Computed values

SiH₃Cl* → SiH₃* + Cl* step on Si-terminated t-MoSi₂(112) at a C₆H₆ precoverage of 1.8 nm⁻², slab area 1.65 × 10⁻¹⁴ cm² per cell by optB88-vdW//rev-vdW-DF2 (remark: not checked against measurements; an adsorbed state may be short-lived) → ΔE_rxn (species adsorbed separately) -0.82 eV
the reaction AlCpCl2* → AlCl2* + (Cp)* on Al/Ru-terminated RuAl(110) by optB88-vdW//rev-vdW-DF2 (remark: this method puts whole depositions too far uphill; an adsorbate's ring lies on the surface, and has nearly left its metal) → ΔE_rxn (species adsorbed separately) 0.21 eV
the reaction HCOOH* → CHOH* + O* on Ru(10-15) precovered with 1.2 dmbd per nm², 1.69 nm² cell, dmbd: 2,3-dimethylbutadiene by optB88-vdW//rev-vdW-DF2 (remark: not checked against measurements; an adsorbed state may be short-lived) → ΔE_rxn (species adsorbed separately) -0.76 eV
CH₃OH* + F* → CH₃O* + HF* on Pt(111) by optB88-vdW//rev-vdW-DF2 (remark: not checked against measurements) → ΔE_rxn (species adsorbed separately) 0.06 eV